{"compound": "Sr₃Sc₂O₇", "space_group": "I4/mmm", "system": "at the lattice parameters of Ba₃Sc₂O₇", "method": "r2SCAN+rVV10", "electronic density of states near the Fermi level (within about 0.4 eV) [states/eV per atom]": 0.965}
{"compound": "CuZnAl4", "space_group": "I41/amd", "method": "r²SCAN", "electronic density of states near the Fermi level (within about 0.4 eV) [states/eV per atom]": 0.239}
{"compound": "Pt₃Sn₂Pb", "space_group": "R32", "method": "HSE06", "electronic density of states near the Fermi level (within about 0.4 eV) [states/eV per atom]": 0.330, "max. Γ phonon freq. (computed cell) [cm⁻¹]": 186.8, "ΔH_mix relative to PtSn (P63/mmc) and PtPb (P63/mmc) [meV atom⁻¹]": 4.779}
{"compound": "Ba2ScAsS6", "space_group": "Fm-3m", "method": "GGA-PBEsol", "electronic density of states near the Fermi level (within about 0.4 eV) [states/eV per atom]": 0.579, "G_VRH [GPa]": 34.59, "Hill Young's modulus EH [GPa]": 87.15, "elastic stiffness c11 [GPa]": 121.1, "elastic stiffness c12 [GPa]": 30.12, "elastic stiffness c44 [GPa]": 28.77}
{"compound": "cobalt digermanide", "space_group": "Cmce", "system": "+1.8% shear, axes [001] and [100]", "method": "HSE06", "electronic density of states near the Fermi level (within about 0.4 eV) [states/eV per atom]": 0.262, "ΔE vs. the undeformed cell [meV atom⁻¹]": 0.991, "tangential stress [GPa]": 1.271}
{"compound": "La₂Ti₄Pd₃Rh", "space_group": "Amm2", "method": "HSE06", "electronic density of states near the Fermi level (within about 0.4 eV) [states/eV per atom]": 0.693, "max. Γ phonon freq. (computed cell) [cm⁻¹]": 292.2, "ΔH_mix relative to LaTi₂Rh₂ (I4/mmm) and LaTi₂Pd₂ (I4/mmm) [meV atom⁻¹]": -12.71}
{"compound": "Sc₉Hf₂Zr", "space_group": "Immm", "system": "uniaxial strain ∥ [010]: -1.5%", "method": "HSEsol", "electronic density of states near the Fermi level (within about 0.4 eV) [states/eV per atom]": 1.194, "ΔE vs. the undeformed cell [meV atom⁻¹]": 0.677, "longitudinal stress in uniaxial tension (+) or compression (−) [GPa]": -0.670}
{"compound": "ordered MgAl₂.₅In₀.₅", "space_group": "C222", "method": "HSE12", "electronic density of states near the Fermi level (within about 0.4 eV) [states/eV per atom]": 0.319, "max. Γ phonon freq. (computed cell) [cm⁻¹]": 287.6, "ΔH_mix relative to MgIn₃ (I4/mmm) and MgAl₃ (I4/mmm) [meV atom⁻¹]": 37.23}
{"compound": "Ca₂Ru₂GaSi", "space_group": "P4mm", "method": "r2SCAN+rVV10", "electronic density of states near the Fermi level (within about 0.4 eV) [states/eV per atom]": 0.540}
{"compound": "Ba₆InGaO₁₀", "space_group": "I4̄2m", "system": "(001) biaxial strain, ε∥ = +3%, ε⊥ = 0", "method": "HSE06", "electronic density of states near the Fermi level (within about 0.4 eV) [states/eV per atom]": 0.816, "ΔE vs. the undeformed cell [meV atom⁻¹]": 13.61, "average in-plane stress (tensile positive) [GPa]": 3.748}
{"compound": "TiMoSi", "space_group": "Ima2", "method": "r2SCAN+D3(BJ)+SOC", "electronic density of states near the Fermi level (within about 0.4 eV) [states/eV per atom]": 0.699, "ΔH_mix relative to Ti₂Si (I4/mcm) and Mo₂Si (I4/mcm) [meV atom⁻¹]": -62.38}
{"compound": "K₂SrNi₂S₄", "space_group": "C2/m", "method": "GGA-PBEsol", "electronic density of states near the Fermi level (within about 0.4 eV) [states/eV per atom]": 0.733, "electron spin polarization in an energy window around EF [%]": -16.58, "maximum atom-resolved spin moment [μB]": 0.693}
{"compound": "palladium monotelluride", "space_group": "Cmcm", "method": "SOGGA", "electronic density of states near the Fermi level (within about 0.4 eV) [states/eV per atom]": 0.500}
{"compound": "MoNi₄", "space_group": "I4/m", "method": "HSE06", "electronic density of states near the Fermi level (within about 0.4 eV) [states/eV per atom]": 0.583, "max. Γ phonon freq. (computed cell) [cm⁻¹]": 277.0}
{"compound": "Hf₂ZrTi₃Al₆", "space_group": "C2/m", "method": "HSE06", "electronic density of states near the Fermi level (within about 0.4 eV) [states/eV per atom]": 0.577, "max. Γ phonon freq. (computed cell) [cm⁻¹]": 313.1, "ΔH_mix relative to HfTiAl₂ (P4/mmm) and ZrTiAl₂ (P4/mmm) [meV atom⁻¹]": 0.251}
{"compound": "La8AgAuAl2", "space_group": "I4/mmm", "system": "+4.5% shear strain between [100] and [001]", "method": "AM05", "electronic density of states near the Fermi level (within about 0.4 eV) [states/eV per atom]": 1.081}